Simulation summary

Calculations on the (221) surface of V6AlGe [Pm-3] with r2SCAN meta-GGA yield a surface energy per unit area of 2.33 J/m2.